At the r²SCAN level, a Ga atom (bonded to 4 O; 3.93 Å from the defect) at an O vacancy holding one H (charge -1; as H on metal; the missing O was bonded to 2 Ga and 2 Zn; nearest metals Zn at 2.0 Å, Ga at 2.0 Å, Zn at 2.0 Å, Ga at 2.4 Å and Zn at 3.3 Å) in amorphous InGaZnO4 (a-InGaZnO4) (remark: such values missed their lab check; a learned potential made the glass; metals trap two of the electrons, and in HSE06 such forms are almost never as stable as charge +1; the sign means little, as η is near 1) shows a gallium-71 quadrupolar coupling C_Q of 13.7 MHz and an electric field gradient asymmetry parameter of 0.90.
According to LAK on r2SCAN geometries, a Ga atom (bonded to 6 O; to 5 O without the defect; 3.74 Å from the defect) at interstitial H (charge -1; as H on metal; nearest metals Ga at 1.5 Å, Ga at 3.0 Å, Ga at 3.1 Å, Ga at 3.1 Å and Ga at 3.2 Å) in amorphous Ga2O3 (a-Ga2O3) (remark: such values missed their lab check; a learned potential made the glass; usually not the lowest form at this charge; the sign means little, as η is near 1) has a gallium-71 quadrupolar coupling C_Q of -15.4 MHz.